DFT results

Q: What does PBEsol give for wurtzite AlN with La on 25% of the cation sites, with the dopants confined to every second basal plane (stress-free, Al36La12N48 cell, single domain) (remark: not checked against measurements)?
A: The elastic constant C11 is 220 GPa, the elastic constant C12 is 108 GPa, the elastic constant C13 is 92 GPa, the elastic constant C33 is 259 GPa and the elastic constant C44 is 30 GPa.

Task: estimate the r2SCAN result for Ge on Si's site next to Se on Si's site in diamond cubic Si [Fd-3m] (charge 0) (remark: such values missed their lab check; one k-point can split like atoms by about 0.3 eV; the frozen core may make Si's shifts 10 to 20% too large).
Answer: initial-state Si 2p binding-energy shift from the perfect crystal (mean over 3 atoms 3.0 Å from the defect's centre) 0.14 eV, initial-state Si 2p binding-energy shift from the perfect crystal (mean over 2 atoms 3.2 Å from the defect's centre, the lower in value of 2 sorts there) 0.50 eV, initial-state Si 2p binding-energy shift from the perfect crystal (one atom 3.2 Å from the defect's centre, the higher in value of 2 sorts there) 0.65 eV, initial-state Si 2p binding-energy shift from the perfect crystal (mean over 4 atoms 4.1 Å from the defect's centre) 0.12 eV, initial-state Si 2p binding-energy shift from the perfect crystal (mean over 3 atoms 4.8 Å from the defect's centre) 0.02 eV and initial-state Si 2p binding-energy shift from the perfect crystal (mean over 3 atoms 5.0 Å from the defect's centre) 0.08 eV

Q: What does r2SCAN give for an O atom (bonded to 3 In; 3.98 Å from the defect) at interstitial H (charge -1; as H on metal; nearest metals Ga at 1.6 Å, In at 2.7 Å, Ga at 2.7 Å, Ga at 2.9 Å and Zn at 2.9 Å) in amorphous InGaZnO4 of low density (5.24 g/cm³) (remark: such values missed their lab check; a learned potential made the glass; usually not the lowest form at this charge)?
A: The quadrupole coupling C_Q of ¹⁷O is 5.11 MHz and the field-gradient asymmetry η is 0.20.

Q: What does r2SCAN on PBEsol geometries give for Au on Cu's site at the 1/2⟨110⟩ edge dislocation in Cu [Fm-3m] (Burgers vector 1/2⟨110⟩, line along ⟨112⟩, glide plane (111), one defect per 8.7 Å of line) (remark: this method missed its lab check)?
A: The binding energy to the dislocation (positive if they attract) is 0.27 eV.

Task: estimate the HSE06 on r2SCAN+rVV10 geometries result for monoclinic (P21/c) ZrO2 with La on 12.5% of the cation sites and compensating vacancies on 3.12% of the O sites, with the dopants filling adjacent cation planes in turn, normal to the polar phase's b axis (stress-free, Zr28La4O62 cell) (remark: not checked against measurements).
Answer: highest filled level relative to the polar Pca21 phase's (aligned at the anions) -0.08 eV and lowest empty level relative to the polar Pca21 phase's (aligned at the anions) -0.22 eV

Q: What does PBE0-D3(BJ)//ωB97X-D3(BJ) give for gaseous W(PF3)⁻ (doublet, anion of: (trifluorophosphine)tungsten) (remark: a ground state's spin is unsure)?
A: The electronic energy of the quartet relative to the doublet is -0.03 eV.

Task: estimate the r2SCAN+rVV10 result for dimethylbis(methylcyclopentadienyl)hafnium adsorbed on a full inhibitor layer of acetic acid (bound by AcOH + OH* → C2H3O2* + H2O; 3.4 per nm²), less one molecule per cell, on a-SiO<sub>2</sub> (4.1 OH/nm²) (1.45 nm² cell) (remark: not checked against measurements; one patch of a glass that a learned potential made; the slab has a lower form).
Answer: molecular adsorption energy (negative if bound) -0.80 eV

Task: estimate the B3LYP-D4/C-PCM result for TS2 for Sc–O cleavage in Sc(OH)F(H<sub>2</sub>O)-OSc(OH)<sub>2</sub>(H<sub>2</sub>O) (Sc<sub>2</sub>O<sub>3</sub> cluster model) by F⁻ in water (3 further explicit waters, etchant at 1 mol/L, a path on which the metal first binds the new group; at this point: Sc-O breaks).
Answer: Sc-O distance (bond to the leaving group) 3.123 Å and magnitude of the imaginary frequency 92 cm-1

Task: estimate the harmonic transition-state theory on rev-vdW-DF2 result for the reaction Si2H6* → 2 SiH3* on Ru/Si-terminated CsCl-type RuSi(110) (remark: this method missed its lab check on barriers; it probably has a faster way to split).
Answer: log10 of the backward rate constant in s⁻¹ (300 °C, per site at unit coverages) 5.6 and log10 of the reaction probability per collision from the gas (300 °C) 0.0

Q: What does HSE06 on r2SCAN geometries give for one extra In atom in 7% F fluorosilicate glass (SiOF) (Fermi level at mid-gap) (remark: not checked against measurements; the glass is a bond-switching model)?
A: The most stable charge state is 1 e.

Task: estimate the B2GP-PLYP-D3(BJ)//ωB97X-D3(BJ) result for the SeH + H⁺ + 2e⁻ channel in the electron ionization of gas-phase H<sub>2</sub>Se (remark: not checked against measurements).
Answer: thermochemical threshold energy at 0 K 16.78 eV

Q: What does PBE0-D3(BJ)//ωB97X-D3(BJ) give for the gas-phase dissociative electron attachment e⁻ + GaMe(OEt) → Ga(OEt) + CH3⁻ (remark: not checked against measurements)?
A: The thermochemical threshold energy at 0 K is 1.02 eV.